First-principles data

## Cd8Se7Te [Pm], neutral Se-on-Cd antisite (site 5 of 6), 32-atom cell
HISS results
computed largest eigenvalue gap in the neighborhood of the Fermi level: 1.910 eV
computed E$_{LUMO}$ − E$_{HOMO}$: 1.910 eV

## SrSbO$_2$Cl [P2$_1$/m]
PBEsol results
volume: 20.8 Å^3/atom

## Zr$_3$GeN [Cmcm]
r2SCAN results
density of states N(E) averaged over approximately E$_F$ ± 0.4 eV: 0.427 states/eV per atom

## MgNi$_3$ [P$\bar{4}$m2], neutral magnesium antisite on the nickel site (16-fold site), 24-atom host supercell
optB88-vdW results
density of states N(E) averaged over approximately E$_F$ ± 0.4 eV: 0.936 states/eV per atom

## Sr6PtBi2 [P-62m], Hf substituting for Sr (11-fold site), 1 in 18
HSE06 results
substitution energy E$_{sub}$: 2.38 eV

## FrNiBr3 [P63/mmc], neutral Fr vacancy, 30-atom cell
r2SCAN results
average outward displacement of the defect's nearest neighbors: 0.025 Å
maximum host-atom displacement Δr$_{max}$: 0.048 Å

## In$_2$Ga$_2$Se$_3$Te [Pm]
MACE-MPA-0+D3(BJ) (machine-learned potential) results
K$_0$: 28 GPa

## Ir$_2$Rh$_9$Pt [P4/mmm], neutral hydrogen interstitial, 48-atom host supercell
r2SCAN+SOC results
remark: doubtful: the result may have an error that comes from the set-up or the analysis
density of states N(E) averaged over approximately E$_F$ ± 0.4 eV: 1.230 states/eV per atom

## ZrPtGe [P6$_3$mc], gallium atom occupying a germanium lattice site, 1-in-12 replacement
HSEsol results
density of states N(E) averaged over approximately E$_F$ ± 0.4 eV: 0.091 states/eV per atom

## (11$\bar{2}$0) SrCuP surface [P$\bar{6}$m2], 18.2 Å thick
PBEsol results
surface energy γ: 1.03 J/m²

## Y$_6$Ga$_6$Se$_2$S [C2/m]
LDA results
remark: doubtful: it includes the strain energy of another functional's geometry
formation energy: -1.32 eV per atom

## CoNi3Cu2Al6 [Amm2], neutral Ni vacancy (site 1 of 3), 24-atom cell
BLYP results
density of states N(E) averaged over approximately E$_F$ ± 0.4 eV: 0.386 states/eV per atom